Simulation summary

With r²SCAN, we obtain for tetragonal ScTiCoRh [P4mm, #99] an ε2 at 0.5 eV excluding the intraband (Drude) term of 53, an ε2 at 0.75 eV excluding the intraband (Drude) term of 37, an ε2 at 1 eV excluding the intraband (Drude) term of 29, an ε2 at 1.25 eV excluding the intraband (Drude) term of 27, an ε2 at 1.5 eV excluding the intraband (Drude) term of 19 and an ε2 at 2 eV excluding the intraband (Drude) term of 17.
Calculations on orthorhombic Cu2AuSi [Pnma, #62] with r²SCAN yield an ε2 at 3 eV excluding the intraband (Drude) term of 18 and an ε2 at 5 eV excluding the intraband (Drude) term of 5.8.
With r²SCAN, we obtain for tetragonal ZrCo2B2 [I4/mmm, #139] an ε2 at 0.5 eV excluding the intraband (Drude) term of 15, an ε2 at 0.75 eV excluding the intraband (Drude) term of 14, an ε2 at 1 eV excluding the intraband (Drude) term of 17, an ε2 at 1.25 eV excluding the intraband (Drude) term of 20, an ε2 at 1.5 eV excluding the intraband (Drude) term of 21 and an ε2 at 2 eV excluding the intraband (Drude) term of 24.
With r²SCAN, we obtain for Sr3Pd4Si4 [Immm] an ε2 at 0.5 eV excluding the intraband (Drude) term of 59, an ε2 at 0.75 eV excluding the intraband (Drude) term of 39, an ε2 at 1 eV excluding the intraband (Drude) term of 29, an ε2 at 1.25 eV excluding the intraband (Drude) term of 27, an ε2 at 1.5 eV excluding the intraband (Drude) term of 16 and an ε2 at 2 eV excluding the intraband (Drude) term of 8.7.